First-principles data

Formula	Space group	Case	Theory	Remark	Theoretical gap between the highest occupied and lowest unoccupied levels [eV]
ordered Pb3SnSe1.5Te2.5	Amm2, #38	neutral lead interstitial, 32-atom cell	HSEsol	-	0.000
4H-Ge	P63/mmc	Cu substituting for Ge (site 2 of 2), 1 in 32	HSE	doubtful: the cell isn't fully relaxed	0.000
ordered Sn0.375Ge0.25Si0.375	P3m1, #156	neutral antisite silicon on the germanium sublattice (next to 4 Si), 32-atom cell	HSE	-	0.174
ZrNbO4F	P2221	La substituting for Zr, 1 in 4	r2SCAN0	-	0.000
ordered GaP0.625As0.375	P3m1, #156	neutral gallium vacancy (site 2 of 8), 48-atom cell	BEEF-vdW	-	0.000
ordered In0.75Ga0.25P0.5As0.5	P-4m2, #115	neutral antisite gallium on the arsenic sublattice (site 3 of 3), 32-atom cell	LDA	-	0.000
Sr2HgPBi	P-1, #2	substitutional tin impurity at the bismuth site, 1 in 6	r2SCAN+D3(BJ)	-	0.000
beta-gallium(II) sulfide	-	substitutional lead impurity at the gallium site, 25% Pb	PBEsol+D3(BJ)	-	0.000
Pb7HgTe8	Pmmm, #47	substitutional aluminum impurity at the lead site (site 2 of 4), 1 in 14	mBEEF	-	0.000
ordered Ga0.5Al0.5P0.5Sb0.5	P2/m, #10	neutral antisite phosphorus on the antimony sublattice, 32-atom cell	HSE	-	0.129
ordered AlTeCl0.5Br0.5	Cm, #8	neutral chlorine vacancy, 36-atom cell	PBEsol+SOC	-	0.814
Hg3Zn3SeTe5	Pm, #6	substitutional copper impurity at the mercury site (site 3 of 3), 1 in 6	GGA-PBEsol	-	0.000